DFT results

PBEsol predicts that migration of the complex of substitutional Ru and a vacancy on Rh sites along the Σ3 (111) symmetric tilt grain boundary about [11̄0] in CsCl-structured RhAl (remark: not checked against measurements) has a defect segregation energy with respect to bulk RhAl (negative = bound) of -0.07 eV.